Simulation summary

At the DFT-PBE level, a Zr substitutional on Sc (site 1 of 2) in Sc2CaSnO6 (space group R3, rhombohedral) (1 in 8) shows an a-axis lattice constant of 5.537 Å, a lattice parameter c of 14.65 Å, an average bond length at the dopant site (6 nearest neighbors) of 2.134 Å and a ΔV/V (per-atom volumes) of 1.172 %. At the DFT-PBE level, MnNiAgGa (space group P4mm, tetragonal) shows an a-axis lattice constant of 2.870 Å, a lattice parameter c of 6.907 Å, a crystallographic density Dx of 8.500 g cm⁻³, an average nearest-neighbor distance of 2.578 Å and a minimum interatomic distance of 2.463 Å. At the DFT-PBE level, CdZn2SSe2 (space group Cm, monoclinic) shows an a-axis lattice constant of 13.58 Å, a lattice constant b of 4.067 Å, a lattice parameter c of 5.803 Å, a crystallographic density Dx of 4.952 g cm⁻³, an average nearest-neighbor distance of 2.441 Å and an interaxial angle β in the conventional cell of 115.0 °. According to DFT-PBE, Te substituting for As in Sr2AsH (space group P4/mmm) (under -1% of biaxial strain in the (001) plane (on the ordered crystal's own axes), 1 in 8) has an a-axis lattice constant of 5.045 Å, a lattice parameter c of 4.153 Å, an average bond length at the dopant site (8 nearest neighbors) of 3.397 Å and a ΔV/V (per-atom volumes) of 0.626 %. At the DFT-PBEsol level, Sb substituting for Si in ZrPtSi (space group F-43m) (1 in 8) shows an a-axis lattice constant of 6.106 Å, an average bond length at the dopant site (4 nearest neighbors) of 2.714 Å and a ΔV/V (per-atom volumes) of 1.875 %. At the DFT-r2SCAN level, Ga6P3Sb2As (space group C2, monoclinic) shows an a-axis lattice constant of 12.79 Å, a lattice constant b of 5.701 Å, a lattice parameter c of 8.094 Å, a crystallographic density Dx of 4.925 g cm⁻³, an average nearest-neighbor distance of 2.437 Å and an interaxial angle β in the conventional cell of 108.6 °. According to DFT-PBEsol, a P substitutional on S (next to 1 Hg and 3 Zn) in CdHgZn2S4 (space group R3m, rhombohedral) (6.25% P) has an a-axis lattice constant of 3.934 Å, a lattice parameter c of 39.42 Å, an average bond length at the dopant site (4 nearest neighbors) of 2.346 Å and a ΔV/V (per-atom volumes) of -0.239 %. According to DFT-PBEsol, Al2Bi2Te3 (space group R-3m) has an a-axis lattice constant of 4.081 Å and a lattice parameter c of 41.50 Å.